- As4 La2 Mg1 Rh3 (P4̄m2, no. 115): r2SCAN meta-GGA field gradient Vzz (La) -1.65 ×10²¹ V/m², field gradient's asymmetry (La) 0.58, quadrupole coupling size (La) 8.23 MHz, highest NQR line (La) 1.70 MHz, field gradient Vzz (Mg) 0.06 ×10²¹ V/m², field gradient's asymmetry (Mg) 0.00
- CaMnZnH6 (P63/mmc): HSE06 hybrid DFT calculated band gap 1.55 eV
- Al1 Cu2 Yb2 (Immm, no. 71): r2SCAN meta-GGA plasma frequency 3.49 eV, rms Fermi velocity 3.29 ×10⁵ m/s, resistivity times mean free path 14.3 ×10⁻¹⁶ Ω m², lowest plasma frequency 3.12 eV, highest plasma frequency 4.01 eV, resistivity times mean free path along best axis 11.5 ×10⁻¹⁶ Ω m²
- Mn₅(HPO₄)₂(PO₄)₂·4H₂O (C2/c, no. 15): r2SCAN+U electrons per atom (filled shells, O 2p) 5.1, band centre from the valence band top (filled shells, O 2p) -4.44 eV
- C₁₁H₁₅N₃O₅ (P1̄, no. 2): r2SCAN+rVV10 shear modulus 5.8 GPa, Young's modulus 15.6 GPa, Poisson ratio 0.34, density 1.52 g/cm³, hydrostatic bulk modulus 14.6 GPa, universal anisotropy index 5.0
- F7 Hg2 Rb3 (I4/mmm, no. 139): r2SCAN + spin-orbit coupling valence spin splitting 0.00 meV, valence spin splitting coefficient α 0.00 eV Å, conduction spin splitting 0.00 meV, conduction spin splitting coefficient α 0.00 eV Å
- C4H7AgN2O3 (C2221): HSE06 hybrid DFT calculated least direct gap 4.96 eV, calculated band gap with spin-orbit coupling 4.95 eV
- Mg1 Pd5 Pt6 (Immm, no. 71): r2SCAN meta-GGA field gradient Vzz (Mg) 0.14 ×10²¹ V/m², field gradient's asymmetry (Mg) 0.69, quadrupole coupling size (Mg) 0.689 MHz, highest NQR line (Mg) 0.192 MHz
- Al1 Fe1 Ga1 (Pmmm, no. 47): r2SCAN meta-GGA absorption of a small sphere in water (400 to 700 nm) 14 μm²/μm³, absorption of a small sphere in water (700 to 1350 nm) 5.0 μm²/μm³
- Br5 Li1 Th1 (C2/c, no. 15): r2SCAN+rVV10 energy above hull 99 meV/atom, cohesive energy 4.01 eV/atom, density 4.23 g/cm³, formation energy with spin-orbit coupling -1.807 eV/atom
- Au1 Gd1 K1 Se3 (Cmcm, no. 63): r2SCAN+rVV10 resistivity times mean free path along worst axis 172 ×10⁻¹⁶ Ω m², spin polarisation of current 28 %
- MnSnO(PO4) (P-1): r2SCAN+U formation energy -2.19 eV/atom
- F1 O1 Ti1 (P2/m, no. 10): r2SCAN+U energy above hull 65 meV/atom, density 4.13 g/cm³; vs experimental value: F1 O1 Ti1 (rutile, P42/mnm): density = 4.22 g/cm³ (X-ray density, X-ray cell)
- Mn1 Sb3 Zr5 (P6̄2m, no. 189): r2SCAN meta-GGA bulk modulus 115 GPa
- Ti3Rh5 (Cmmm): r2SCAN meta-GGA elastic constant (C11) 318 GPa, elastic constant (C12) 180 GPa, elastic constant (C13) 189 GPa, elastic constant (C22) 318 GPa, elastic constant (C23) 168 GPa, elastic constant (C33) 332 GPa
- BiIn3S6 (P21/m): r2SCAN+rVV10 mean Bader charge (Bi) 1.40 e, mean Bader charge (In) 1.41 e, mean Bader charge (S) -0.94 e